| compound | space group | case | method | remark | result |
|---|---|---|---|---|---|
| ordered Cd0.5Zn0.5Se0.375Te0.625 | Pm, No. 6 | gallium substituting for cadmium (site 4 of 4), 25% Ga doping | DFT-PBEsol | - | calculated energy gap between occupied and unoccupied states 0.000 eV |
| niobium phosphide | I41md, No. 109 | hafnium substituting for niobium, 1 in every 18 substituted | WC | - | calculated energy gap between occupied and unoccupied states 0.000 eV |
| ScAlPAs | Pmn21 | - | DFT (LDA) | - | calculated energy gap between occupied and unoccupied states 0.000 eV |
| ordered AlP0.5Sb0.5 | P-4m2, No. 115 | neutral aluminum antisite on the antimony site, calculated in a cell of 32 atoms | hybrid DFT (HSE06) | doubtful: the moment doesn't fit the electron count, so bands are partly filled on this k-mesh | calculated energy gap between occupied and unoccupied states 0.000 eV; net spin magnetization integrated over the cell 1 μ_B; largest local magnetic moment (spin contribution) 0.088 μ_B |
| ordered BiSbSe1.5Te1.5 | P-1, No. 2 | neutral bismuth antisite on the antimony site, calculated in a cell of 30 atoms | r2SCAN+D4 | doubtful: the k-points may have missed a band edge, or a crossing of bands | calculated energy gap between occupied and unoccupied states 0.030 eV |
| Li6SbBi | R-3m, No. 166 | magnesium substituting for lithium (next to 1 Bi, 10 Li and 3 Sb), -0.5% biaxial strain in the (0001) plane (cubic {111}), 1 in 24 substituted | SCAN | doubtful: the moment doesn't fit the electron count, so bands are partly filled on this k-mesh | calculated energy gap between occupied and unoccupied states 0.000 eV |
| ordered MnHf0.5Ti0.5O3 | R3, No. 146 | niobium substituting for hafnium, 1 in every 4 substituted | DFT (LDA) | - | calculated energy gap between occupied and unoccupied states 0.060 eV |
| Bi3Sb3Se4Te5 | P1 | - | PBE+D3(BJ) | - | calculated energy gap between occupied and unoccupied states 0.147 eV |
| K2PdBr4 | P4/mmm | Sb substituting for Pd, 12.5% Sb | HSE03 | - | calculated energy gap between occupied and unoccupied states 1.107 eV; net spin magnetization integrated over the cell 1 μ_B; largest local magnetic moment (spin contribution) 0.606 μ_B |
| AlSc5N6 | C2/m, No. 12 | - | DFT-PBE | - | calculated energy gap between occupied and unoccupied states 0.186 eV; calculated widest gap in the density of states around EF 0.218 eV |
| Ba2H6CoO6 | P21/c, No. 14 | neutral hydrogen vacancy (site 1 of 3), calculated in a cell of 30 atoms | hybrid DFT (HSE06) | - | calculated energy gap between occupied and unoccupied states 2.992 eV; net spin magnetization integrated over the cell 5 μ_B; largest local magnetic moment (spin contribution) 2.603 μ_B |
| Al3Ga2InAs6 | P1, No. 1 | germanium substituting for gallium (site 1 of 2), 1 in every 4 substituted | DFT-PBEsol | - | calculated energy gap between occupied and unoccupied states 0.000 eV |
| Ge9Si | Cm | neutral Ge vacancy (site 2 of 9), 30-atom cell | RPBE | - | calculated energy gap between occupied and unoccupied states 0.000 eV |
| Ga2InAs3 | Cm, No. 8 | (10-10) biaxial strain ε = +0.8% (a {211} plane of the underlying cubic structure) | DFT (r2SCAN) | - | calculated energy gap between occupied and unoccupied states 0.175 eV |
| Ge | R-3m | under +1.6% of biaxial strain in the (111) plane | hybrid DFT (HSE06) | - | calculated energy gap between occupied and unoccupied states 0.196 eV |
| InGaPAs | P1 | - | DFT-PBEsol | - | calculated energy gap between occupied and unoccupied states 0.122 eV |